Simulation summary

## orthorhombic zirconium molybdenum sulfide (ZrMo3S8) (Imm2), +2% biaxial strain in the (010) plane, other dimensions held
r2SCAN+D3(BJ) results
calculated band gap: 0.0 eV

## trigonal Ga3PNSb (P3m1)
PBEsol+D3(BJ) results
calculated band gap: 0.0 eV

## tetragonal La-Ag-Al compound La5Ag4Al (P4/mmm)
DFT-HSE06 results
calculated band gap: 0.0 eV

## trigonal CaGeSeO6 (P312)
PBEsol+U results
calculated band gap: 2.8 eV

## tetragonal Co-Cu compound CoCu (P4/nmm), at 10 GPa
PBEsol+DMFT results
calculated band gap: 0.0 eV

## rhombohedral potassium thallium barium bromide (KTlBa2Br6) (R3)
SCAN0 results
calculated band gap: 6.1 eV

## orthorhombic magnesium tin sulfide (Mg4Sn3S7) (Imm2), at 1.5 GPa
DFT-HSE06 results
calculated band gap: 0.5 eV

## rhombohedral Pb3SnS3Se (R3m)
DFT-PBEsol results
remark: doubtful: the gap is so narrow that the bands may be crossed or inverted
calculated band gap: 0.1 eV

## tetragonal barium scandium oxide (Ba2Sc2O5) (P4/mmm), at 20 GPa
DFT-HSE06 results
calculated band gap: 3.1 eV

## tetragonal Ta-W-Co compound TaW3Co8 (P-4m2)
HSE12 results
calculated band gap: 0.0 eV

## hexagonal zirconium chromium arsenide (Zr6CrAs2) (P-62m), at 20 GPa
PBEsol+DMFT results
calculated band gap: 0.0 eV

## rhombohedral bismuth tin phosphide (Bi2Sn3P6) (R3m)
vdW-DF-cx results
calculated band gap: 0.0 eV

## SrAl2SnO6 (P-3m1)
HSE06+D3 results
calculated band gap: 2.9 eV

## Mg2HfPb (P4/mmm), +4.5% shear strain between [100] and [001]
HISS results
calculated band gap: 0.0 eV

## RhCo2Pt2Al5 (P4/mmm)
HISS results
calculated band gap: 0.0 eV

## triclinic C12H4I4O2S4 (P-1)
r2SCAN+D3(BJ) results
calculated band gap: 0.0 eV

## triclinic C18H4Cl4As4S4 (P-1)
HLE16 results
calculated band gap: 0.9 eV

## tetragonal lithium copper chloride (Li2CuCl3) (I4/mmm)
DFT-PBEsol results
calculated band gap: 1.2 eV

## trigonal Hf3S5Te (P31m)
HSE03 results
calculated band gap: 1.3 eV

## trigonal WMo2S2Se2Te2 (P3m1), P3m1 order with 4% unlike pairs
sX-LDA results
calculated band gap: 0.0 eV

## CaO2 (C2/c)
evGW0@r2SCAN results
calculated band gap: 7.0 eV

## HfWO5 (C2/m), Cm order with 86% unlike pairs
DFT-HSE06 results
calculated band gap: 3.5 eV

## rhombohedral titanium bismuth scandium oxide (TiBi2ScO6) (R3)
DFT-HSE06 results
remark: doubtful: a missing or small moment may come from starting with too little spin, or none
calculated band gap: 0.0 eV

## Hf2V3Fe (R-3m)
DFT (LDA) results
calculated band gap: 0.0 eV

## AgCu (P4/mmm), +1% uniaxial strain along [100]
MN12-SX results
calculated band gap: 0.0 eV

## orthorhombic Pt-Fe-Cu compound Pt3Fe3Cu2 (Cmmm)
HSE12s results
calculated band gap: 0.0 eV

## monoclinic C10H8I2N2Pt (C2/c)
DFT-HSE06 results
calculated band gap: 2.5 eV

## monoclinic Sr2Bi2O2Se3 (C2/m), at 2 GPa
DFT-HSE06 results
calculated band gap: 1.7 eV

## Mo2W2PdPt7 (Pmm2), +1.5% biaxial strain in the (001) plane, other dimensions held
DFT-r2SCAN results
calculated band gap: 0.0 eV

## monoclinic Zr2NiGeSi (C2/m), +1.2% biaxial strain in the (001) plane
DFT-r2SCAN results
calculated band gap: 0.0 eV

## trigonal AlSiSb (P3m1), +3% biaxial strain in the (11-20) plane, other dimensions held
DFT-PBEsol results
calculated band gap: 0.0 eV

## rhombohedral ordered ZnS0.6Se0.4 (R3m), -1.5% uniaxial strain along [0001]
r2SCANh results
calculated band gap: 2.7 eV